First-principles data

Crystal & Case & Method & Remark & Result \\
\hline
indium- and phosphorus-doped TiO2 anatase (1 In and 1 P in place of titanium in 16 formula units) & lowest arrangement found, stress-free, space group Pm & r2SCAN+rVV10 & not checked against measurements & share of O in the valence band edge 0.96; share of Ti in the conduction band edge 0.97 \\
Sr4Ti3O10 (Ruddlesden-Popper) & (001) film clamped to the lattice of LaNiO3, space group Cmce & r2SCAN+rVV10 & not checked against measurements; the Ruddlesden-Popper cell can't hold tilts that may lower it & share of O in the valence band edge 0.97; share of Ti in the conduction band edge 0.95 \\
8-formula-unit perovskite SrZrO3 cell containing 2 In in place of Zr and 1 vacant O site & lowest arrangement found, stress-free, space group Pm & r2SCAN+rVV10 & not checked against measurements & share of O in the valence band edge 0.88; share of In in the valence band edge 0.08; share of O in the conduction band edge 0.39; share of In in the conduction band edge 0.36; share of Sr in the conduction band edge 0.12; share of Zr in the conduction band edge 0.12 \\